DD-r2SCANH with spin-orbit coupling gives AgBi2SbO6 [No. 146] a DD-r2SCANH minimum direct gap minus fundamental gap of 0.15 eV. DD-r2SCANH with spin-orbit coupling gives Cs2LiScI6 (cesium lithium scandium iodide) [No. 225] a DD-r2SCANH minimum direct gap minus fundamental gap of 0.00 eV. DD-r2SCANH with spin-orbit coupling predicts that defect chalcopyrite CdGa2S4 [No. 82] has a DD-r2SCANH minimum direct gap minus fundamental gap of 0.00 eV. DD-r2SCANH gives Na2C2 (sodium carbide) [No. 142] a DD-r2SCANH minimum direct gap minus fundamental gap of 0.14 eV. DD-r2SCANH with spin-orbit coupling predicts that LaHBr2 [No. 194] has a DD-r2SCANH minimum direct gap minus fundamental gap of 0.00 eV. DD-r2SCANH with spin-orbit coupling gives Cu2WO4 (copper tungsten oxide) [No. 42] a DD-r2SCANH minimum direct gap minus fundamental gap of 0.07 eV. DD-r2SCANH with spin-orbit coupling predicts that FrAs4O6Cl [No. 191] has a DD-r2SCANH minimum direct gap minus fundamental gap of 0.20 eV. DD-r2SCANH with spin-orbit coupling gives BaMgSiS4 [I222] a DD-r2SCANH minimum direct gap minus fundamental gap of 0.00 eV.